Simulation summary

[r2SCAN] Zr2NiSi (Amm2, orthorhombic): magnetisation = 0.13 T, spin polarisation at Fermi level = -7 %
[r²SCAN+U] Li2TiV3O8 (R-3m, rhombohedral): magnetisation = 0.41 T, spin polarisation at Fermi level = 100 %
[r2SCAN] SrU2S5 (P21/c): magnetisation = 0.25 T
[r²SCAN+U] MgFeCr4O8 (Cm, monoclinic): magnetisation = 0.16 T
[r2SCAN] Cr3Mn3B4 (Amm2, orthorhombic): magnetisation = 0.91 T, spin polarisation at Fermi level = 26 %
[r²SCAN+rVV10] TlMn2Se4 (P2/m): magnetisation = 0.46 T, spin polarisation at Fermi level = 100 %
[r2SCAN] WRuPt4 (C2/m, monoclinic): magnetisation = 0.10 T, spin polarisation at Fermi level = 28 %
[r²SCAN+U+rVV10] MnF5 (Pnma, orthorhombic): magnetisation = 0.30 T
[r²SCAN+rVV10] Na3Bi2PuTe6 (C2/m, monoclinic): magnetisation = 0.15 T
[r2SCAN] Fe2NiPt9 (P4/mmm): magnetisation = 0.72 T, spin polarisation at Fermi level = -12 %
[r2SCAN] MgNi (Pm-3m): magnetisation = 0.080 T, spin polarisation at Fermi level = 42 %
[r2SCAN] Mn2VGe (Fm-3m, cubic): magnetisation = 1.03 T, spin polarisation at Fermi level = 46 %
[r2SCAN] Ti4Ni15Cu (P4/mmm): magnetisation = 0.089 T, spin polarisation at Fermi level = -52 %
[r2SCAN] PuRh2Au (P4/mmm, tetragonal): magnetisation = 0.65 T, spin polarisation at Fermi level = 60 %
[r2SCAN] La2InSi (Amm2, orthorhombic): magnetisation = 0.10 T, spin polarisation at Fermi level = 31 %
[r2SCAN] Sr11Ca (P4/mmm): magnetisation = 0.038 T, spin polarisation at Fermi level = -7 %
[r2SCAN] Fr2KCdF6 (Fm-3m, cubic): magnetisation = 0.057 T, spin polarisation at Fermi level = -100 %
[r²SCAN+U] Na3TiV3O8 (C2/m, monoclinic): magnetisation = 0.14 T
[r2SCAN] Ti3NbFe2 (P4/mmm, tetragonal): magnetisation = 0.049 T, spin polarisation at Fermi level = 31 %
[r2SCAN] BaPu(PO4)2 (C2/m, monoclinic): magnetisation = 0.25 T
[r2SCAN] Sc3Fe2Co7 (R-3m): magnetisation = 1.01 T, spin polarisation at Fermi level = -41 %
[r2SCAN] MnPtCuGa (F-43m, cubic): magnetisation = 0.82 T, spin polarisation at Fermi level = 3 %
[r2SCAN] YO2 (P-1): magnetisation = 0.096 T
[r2SCAN] Gd4MgRh (F-43m, cubic): magnetisation = 0.26 T, spin polarisation at Fermi level = 2 %
[r²SCAN+rVV10] Tl3MnSb2Te6 (C2/m, monoclinic): magnetisation = 0.13 T, spin polarisation at Fermi level = 79 %
[r²SCAN+rVV10] K4YNp3S8 (R-3m, rhombohedral): magnetisation = 0.33 T
[r2SCAN] Ni4Rh4Cu (I4/mmm, tetragonal): magnetisation = 0.75 T, spin polarisation at Fermi level = -32 %
[r2SCAN] CuMg2F6 (Cmce, orthorhombic): magnetisation = 0.12 T
[r²SCAN+U] FrMn2F6 (Fd-3m, cubic): magnetisation = 0.70 T, spin polarisation at Fermi level = 100 %
[r²SCAN+U] Cs3PuF7 (Cm, monoclinic): magnetisation = 0.18 T
[r²SCAN+rVV10] Rb2Ce2HfS6 (C2/m, monoclinic): magnetisation = 0.071 T
[r2SCAN] C15 Laves phase GdRu2: magnetisation = 1.18 T, spin polarisation at Fermi level = 45 %; vs expt.: GdRu2 (MgZn2 type, P63/mmc): saturation moment per atom 2.1 μB (0 K)